Computed values

| formula | symmetry | case | method | remark | DOS near EF (about ±0.4 eV) [states/eV per atom] |
|---|---|---|---|---|---|
| scandium zinc nitride (Sc3ZnN2) | P6_3/mmc, #194 | cadmium-on-zinc substitution, 1 out of 8 | HSE | - | 0.343 |
| Sr5Pb3F | Fmmm | - | r2SCAN+SOC | - | 0.481 |
| W-Mo-Sn compound WMoSn | I4/mmm, #139 | niobium-on-molybdenum substitution, 1 out of 10 | GGA-PBEsol | - | 0.428 |
| Ti-V-Au compound Ti5VAu2 | P-4m2, #115 | neutral gold-on-vanadium antisite, supercell of 32 atoms | r²SCAN | - | 0.937 |
| calcium silver nitride (Ca6Ag16N) | Im-3m, #229 | cadmium-on-calcium substitution, 1 out of 12 | r²SCAN | - | 0.339 |
| KRuO3 | R-3m | Ir substituting for Ru, 1 in 8 | AM05 | - | 0.359 |
| Cu2ZnO4 | R3m | neutral Cu vacancy (6-fold site), 28-atom cell | DFT-LDA | - | 0.769 |
| IrNiGe2Si2 | R-3m, #166 | aluminum-on-germanium substitution, 1 out of 8 | DFT-LDA | - | 0.310 |
| Y8NSe3S3 | R-3m, #166 | - | r²SCAN | - | 0.353 |
| B1 cadmium oxide | - | lutetium-on-cadmium substitution, 6.25% Lu doping | DFT-LDA | - | 0.041 |
| Ni-Cu-Al compound Ni2CuAl | I4/mmm, #139 | - | r2SCAN+SOC | - | 0.375 |
| Ti-Zn-Al compound Ti5ZnAl2 | C2/m, #12 | - | GGA-PBEsol | doubtful: it relaxed to a cell whose proportions differ from the given one's by over 8% | 0.970 |